Simulation summary

r²SCAN+D3(BJ) run on KInSi2O6 (space group C2/c) finished: electron effective mass m* = 0.45 m_e